DFT results

Calculations on a sheet of VS2 (-1.5% uniaxial strain in its plane, at right angles to a shortest lattice vector) with GGA-PBEsol (remark: doubtful) yield a DOS within ~0.2 eV of EF of 0.492 states/eV per atom.
Calculations on GaAlNP (Pmm2) with revPBE (remark: doubtful) yield a DOS within ~0.2 eV of EF of 0.032 states/eV per atom.
Calculations on a two-dimensional crystal of Pt2STe (+1% uniaxial strain along a shortest lattice vector) with r²SCAN yield a DOS within ~0.2 eV of EF of 0.524 states/eV per atom.
With vdW-DF-C09, we obtain for S (Pm-3m, #221) (+1% uniaxial strain along [111]) a DOS within ~0.2 eV of EF of 0.461 states/eV per atom and a mean Fermi speed of 14.83 10⁵ m/s.